Calculated properties

formula  case  theory  result
first transition state in the aqueous cleavage of the Ge-O bond of Ge(OH)3-OSiH3 (a cluster model of SiGe's oxide) by two HF  3 further explicit waters, etchant at 1 mol/L, its parts already together, associative path; at this point: Ge-F forms and H transfer  B3LYP-D4/C-PCM  Ge-O distance (bond to the leaving group) 1.792 Å; magnitude of the imaginary frequency 116 cm-1; Ge-F distance (forming bond) 2.440 Å; angle between the forming bond and the bond to the leaving group 176 degrees
GeCl3–OGeH3 in aqueous solution  before any attack on the bond shown by the dash  B3LYP-D4/C-PCM  Ge-O distance (bond to the leaving group) 1.733 Å